DFT results

* H interstitial in amorphous In-Hf-O (In:Hf = 5:1), per-site values, averaged: DD-PBE0 (remark: a learned potential made the glass; leaves out levels buried in the valence band, so may be too shallow) filled Kohn-Sham level of H relative to the conduction band minimum, charge -1 -2.66 eV